{"compound": "ScHfRuCo", "space_group": "F-43m", "system": "(110) surface, 8.9 Å film", "method": "HSE06", "computed band gap [eV]": 0.00}
{"compound": "ZrAg4", "system": "(110) surface slab, film thickness ~14 Å, {210}-oriented with respect to the parent cubic axes, Cu in place of the outermost Ag", "method": "r2SCAN", "computed band gap [eV]": 0.00}